Computed values

When SiPd2 (P-62m) is measured, the formation enthalpy is -240 kJ/mol (298 K). We ran SevenNet-0 (machine-learned potential) on SiPd2 (I4/mmm) (remark: doubtful: it relaxed to a cell whose proportions differ from the given one's by over 8%) and found that its formation energy per atom is -0.56 eV atom⁻¹. When B5P2AsSb2 (P1) (ordered, space group P1, 56% unlike pairs) is calculated with GGA-PBEsol, the formation energy per atom is 0.02 eV atom⁻¹.